DFT results

Crystal & Symmetry & Method & Average DOS within approximately ±0.2 eV of the Fermi level [states/eV per atom] & Voigt–Reuss–Hill shear modulus [GPa] & VRH Young's modulus [GPa] & ν (Hill average) & Longitudinal wave velocity of the polycrystalline aggregate [km/s] & Transverse wave speed c$_T$ in a polycrystalline solid [km/s] \\
\hline
Mo$_2$Pb$_3$Sb & Fmm2, #42 & HSE06 & 0.374 & 73.44 & 182.4 & 0.242 & 4.257 & 2.484 \\